Calculations on F-43m 3C-SiC with N impurities filling 3.7% of the Si sites (N_N = 1.8×10²¹ cm⁻³) (neutral dopants in a periodic supercell, lattice constants fixed at the undoped r2SCAN values, 3m site symmetry, without SOC) with r²SCAN (remark: not checked against measurements) yield a shift of the conduction band edge on doping (aligned at the host's cores) of 0.139 eV, a spectral weight kept by the conduction band edge of 81 %, a share of the conduction band edge on N of 6.2 % and a spin splitting of the conduction band edge (minority minus majority) of -0.132 eV. With GGA-PBEsol, we obtain for interstitial S atom at a prismatic edge dislocation with b = 1/3⟨11-20⟩ in titanium [P63/mmc] (slip vector 1/3⟨11-20⟩, slip plane (1-100), dislocation line parallel to [0001], linear defect density 1 per 9.2 Å) a distance from S to its nearest atom (in the bulk) of 2.28 Å and a Löwdin charge of S (in the bulk) of -0.06 e. With rev-vdW-DF2 on r2SCAN+rVV10 geometries, we obtain for individual Mn atom on a free-standing 1H-MoSe2 membrane with a hole of one Mo atom and the six Se atoms bonded to it (remark: the same calculation in r2SCAN+rVV10 missed its lab check; the empty opening is metastable; a lower state that displaces an atom of the sheet isn't counted) a binding energy (at its deepest site, against the free atom, positive if bound) of 4.76 eV and an energy relative to an adatom on the pristine sheet (at its deepest site) of -4.14 eV. Calculations on the reaction La-O + NH3 → La-NH2 + H-O of one molecule with one La-O bond in a-LaAlO3 (for the bond with the lowest-energy transition state found) with rev-vdW-DF2 on r2SCAN+rVV10 geometries (remark: barely checked against measurements; a learned potential made the glass; probably about 0.2 eV too low, to judge by coupled cluster on molecules; the search is unsure in glasses with a metal; the attacked bond doesn't fully break) yield an activation barrier (from the molecule's lowest state beside the bond) of 0.46 eV. With r2SCAN+rVV10, we obtain for the band of the umbrella of SiH3 bonded to Si (one mode per cell) at the reacting site after the step Si2H6(g) → Si2H5* + H* (at neighbouring atoms of two dimers in one row (bare Ge and bare Ge)) on adsorbate-free Ge(001)-(2x1) (simulation cell of 2.6 nm²) (remark: not checked against measurements; this method's intensities are noisy on Si and Ge, and weak ones by twofold or more; the product may have lower forms) an infrared intensity (per cell, field normal to the surface) of 0.6 km/mol. Calculations on gas-phase abstraction from RhCl3 by atomic hydrogen to form RhCl2 and HCl with transition-state theory with Eckart tunneling on PW6B95-D3(BJ)//ωB97X-D3(BJ) (remark: not checked against measurements; in ωB97M-V at 300 °C it's limited by collisions, so only an upper bound; a ground state's spin is unsure; needs a change of spin, so may be far slower; overstated, as the saddle lies below the reactants) yield a log10 of the rate constant in cm³ molecule⁻¹ s⁻¹ (100 °C, doublet path, high-pressure limit) of -8.7, a log10 of the rate constant in cm³ molecule⁻¹ s⁻¹ (200 °C, doublet path, high-pressure limit) of -8.6, a log10 of the rate constant in cm³ molecule⁻¹ s⁻¹ (300 °C, doublet path, high-pressure limit) of -8.6 and a log10 of the rate constant in cm³ molecule⁻¹ s⁻¹ (400 °C, doublet path, high-pressure limit) of -8.5. Calculations on CH4 adsorbed on β-Si3N4(0001) with 6.0 F and 6.0 NH per nm² (coverage 0.67 per nm², intact) with r2SCAN+rVV10 (remark: not checked against measurements) yield an adsorption energy (negative if bound) of -0.19 eV. With PBEsol + Boltzmann transport, we obtain for Ru2B3 [P63/mmc] (remark: the same calculation in r2SCAN missed its lab check) a phonon-limited resistivity at 295 K (along a) of 4.31 μΩ cm, a phonon-limited resistivity at 295 K (along c) of 8.17 μΩ cm and a phonon-limited resistivity at 295 K (averaged over directions) of 5.12 μΩ cm. With r²SCAN, we obtain for F_i in a melt-quenched a-InGaZnO4 model, dT/dt = -3 K/ps during the quench (site where it relaxes to a fluoride ion in charge state -1, F coordinated to two Ga atoms at 2.00 and 2.05 Å, EF at the CBM, relative to ½F2) (remark: a learned potential made the glass; not checked against measurements; one site in one model) a formation energy (charge -1) of -2.90 eV. Calculations on substitutional copper on the titanium site in tetragonal strontium titanium trioxide (charge -1, spin 1, about C1 symmetry, nucleus: O with 2 Ti at 1.97 Å and 2 Sr at 2.67 to 2.73 Å, 5.84 Å from the atom with the most spin) with r2SCAN on HSE06 geometries (remark: some of the distortion may be the host's own) yield a quadrupole coupling eQVzz/h of ¹⁷O of -1.20 MHz and a net spin on the atom (in its Voronoi cell) of 0.011 electrons. Calculations on dinickel boride [I4/mcm] ((111) single crystal, transport along [10-1], fully diffuse surface scattering (p = 0)) with r2SCAN + a Boltzmann size-effect model (remark: not checked against measurements; its bulk resistivity comes from a calculation that missed its lab check) yield a square-wire resistivity at 295 K (5 nm wide) of 23.3 μΩ cm, a square-wire resistivity at 295 K (10 nm wide) of 15.7 μΩ cm and a square-wire resistivity at 295 K (20 nm wide) of 11.7 μΩ cm. With PBEsol on r2SCAN geometries, we obtain for the ISF lying in the (111) plane of aluminium antimonide [F-43m] (stretched by 3% perpendicular to the plane, with the work term for that constant stress included) (remark: not checked against measurements) a fault energy of 15.6 mJ/m².